formula & symmetry & theory & highest optical phonon frequency for q → 0 including the nonanalytic term [cm^-1] & largest principal refractive index \\
\hline
Cu2V2O7 & P-1 & r²SCAN+U, with HSE06's ε∞ & 1009 & 2.18 \\
nickel tantalate (NiTa$_{2}$O$_{6}$) & P321, #150 & r²SCAN+U, with HSE06's ε∞ & 872 & 2.22 \\